Formula, Symmetry, Case, Method, Remark, Formation energy per atom [eV per atom]
lanthanum iridium arsenide LaIr2As2, No. 129, -, PET-OMat-S (machine-learned potential), -, -0.80
intermetallic CoAg, No. 187, -, optB86b-vdW, doubtful: it includes the strain energy of another functional's geometry, 0.46
MgSiSb2, Pna21, -, MACE-MPA-0+D3(BJ) (machine-learned potential), -, 0.02
2H-WTe2, -, "2D slab, 1L", MACE-MPA-0 (machine-learned potential), doubtful: it includes the strain energy of another functional's geometry, -0.12